hexagonal calcium digermanide (CaGe2) (P6_3mc), (10-10) surface plane; r²SCAN; work function 3.80 eV
NpNbO4 (C2/c); the free ion's multiplets; free f ion's effective moment at 300 K 2.9 μB